First-principles data

At the r2SCAN meta-GGA level, an In atom (with a share of the trapped electrons; neighbours O at 2.08, 2.13 and 2.15 Å; nearest metal Ga at 2.66 Å; 4.68 Å from the defect) at interstitial H (charge -1; as a hydroxyl; nearest metals Zn at 2.4 Å, Zn at 2.4 Å, Zn at 2.5 Å, In at 2.7 Å and Ga at 2.8 Å) in InGaZnO4 in the amorphous state (remark: a learned potential made the glass; metals trap two of the electrons, and in HSE06 such forms are almost never as stable as charge +1; includes a lasting rearrangement of the glass) shows a number of s electrons gained within the atom's sphere on introducing the defect of 0.14.